the lithium thallium chloride LiTlCl2 (Cmcm) was studied in DFT-LDA (remark: without LO-TO splitting), where its highest zone-center phonon equals 405 cm⁻¹.

the calcium gold germanide CaAuGe (P63/mmc) was studied in rev-vdW-DF2, where its computed band gap equals 0.0 eV.

Al6PAs2Sb3 (P3m1) was studied in PET-MAD-S 1.6 (machine-learned potential), where its bulk modulus equals 59 GPa.

Within HSE, Al5AsSb4 (R3m) is found to have a computed smallest direct gap of 1.120 eV.

ZnHg3S3Te (R3m) was studied in r2SCAN+D3(BJ)-ATM, where its formation energy equals -0.4 eV per atom.

Within GFN1-xTB (tight binding), SiSn (Cm) (at 1.5 GPa) (remark: doubtful: this method may have relaxed the cell to another structure than the given one) is found to have a volume of 26 Å³ per atom.

Within r2SCAN+SOC, the silver manganese indium telluride AgMn2InTe4 (I-42m) (+1.5% biaxial strain parallel to (001)) is found to have a magnetic moment of 0.0 μB per atom.

the cadmium lead oxide CdPbO3 (R-3) was studied in GGA-PBEsol (remark: without LO-TO splitting), where its highest zone-center phonon equals 525 cm⁻¹.

Within GGA-PBEsol, BaCa3Pd intermetallic (Pm-3m) is found to have a volume of 37 Å³ per atom.

Within GGA-PBEsol, In3BN2P2 (P3m1) is found to have a density of states within about 0.2 eV of the Fermi level of 0.103 states/eV per atom.

the barium cobalt oxide Ba2CoO3 (Immm) was studied in BEEF-vdW, where its volume equals 17 Å³ per atom.

Sn3Si11 (R3m) was studied in PET-OMAD-S (machine-learned potential), where its bulk modulus equals 72 GPa.

AgK5O2S (P4/mmm) was studied in SevenNet-l3i5 (machine-learned potential), where its volume equals 29 Å³ per atom.

Within r²SCAN, the sodium indium gallium iodide NaIn2GaI4 (P2/m) (+1.5% [001] uniaxial strain, lateral dimensions fixed) is found to have an energy relative to the unstrained cell of 0.713 meV/atom and a uniaxial stress, positive in tension of 0.388 GPa.

Ti4PtLi intermetallic (P4/mmm) (-0.8% biaxial strain parallel to (110)) was studied in PET-OMat-S (machine-learned potential) (remark: without LO-TO splitting), where its highest zone-center phonon equals 387 cm⁻¹.

Ti5Cu intermetallic (Cmmm) was studied in MACE-MPA-0 (machine-learned potential) (remark: doubtful: it relaxed to a cell whose proportions differ from the given one's by over 8%), where its shear modulus (Hill average) equals 32.03 GPa, its Young's modulus (Hill average) equals 87.08 GPa, its Poisson's ratio (Hill average) equals 0.359, its longitudinal speed of sound in a polycrystal equals 5.286 km/s, its transverse speed of sound in a polycrystal equals 2.476 km/s and its elastic Debye temperature equals 329.0 K.

Within r²SCAN, the cesium silver oxide CsAgO2 (Pmmm) (remark: without LO-TO splitting) is found to have a highest zone-center phonon of 548 cm⁻¹.

CdN6 (C2) was studied in r2SCAN+SOC, where its volume equals 14 Å³ per atom.

Within SevenNet-0 (machine-learned potential), Ge5Si2C (P3m1) (+0.75% [11-20] uniaxial strain) is found to have an energy relative to the unstrained cell of 0.186 meV/atom and a uniaxial stress, positive in tension of 0.424 GPa.

the cesium strontium fluoride Cs2SrF4 (I4/mmm) (+1% biaxial strain parallel to (001)) was studied in r²SCAN, where its lattice constant a equals 4.782 Å, its lattice constant c equals 14.86 Å, its density equals 4.199 g/cm³, its mean distance to the nearest neighbour equals 2.522 Å, its shortest distance from Cs to its first shell of neighbours equals 2.849 Å and its longest distance from Cs to its first shell of neighbours equals 2.849 Å.

BaSrAuAg (F-43m) was studied in GGA-PBEsol, where its elastic constant C44 equals 16.31 GPa, its Drude plasma energy (mean over directions) equals 4.544 eV, its resistivity times mean free path, ρλ (mean over directions) equals 13.68 10⁻¹⁶ Ω m², its Poisson's ratio (Hill average) equals 0.308, its longitudinal speed of sound in a polycrystal equals 2.746 km/s and its transverse speed of sound in a polycrystal equals 1.446 km/s.

Within GGA-PBEsol, AlGa4As3N2 (C2) is found to have a bulk modulus of 102 GPa.

Within r²SCAN, RbCrF6 (R-3) (remark: doubtful) is found to have a computed band gap of 0.5 eV.

Within PET-OMat-S (machine-learned potential), InAl2P2Bi (I-4m2) is found to have a shear modulus (Hill average) of 31.02 GPa, a Young's modulus (Hill average) of 78.60 GPa, an elastic constant C11 of 104.2 GPa, an elastic constant C12 of 24.59 GPa, an elastic constant C13 of 41.52 GPa and an elastic constant C33 of 82.18 GPa.